Calculated properties

[HSE06 hybrid DFT] 4H-SiC, interstitial Au (Au_{i}), 4H polytype, charge 0, spin 1/2, about C1 symmetry, nucleus: C with 3 Si at 1.81 to 1.90 Å and 1 Au at 2.01 Å, 2.43 Å from the atom with the most spin (remark: this charge is never the stable one): ¹³C hyperfine A-tensor eigenvalue closest to zero = 16.1 MHz, middle principal component of the carbon-13 HFC tensor (ordered by magnitude) = 16.7 MHz, ¹³C hyperfine principal value Azz (largest in magnitude) = 38.5 MHz, core-polarization correction to the ¹³C Fermi-contact hyperfine coupling = -7.69 MHz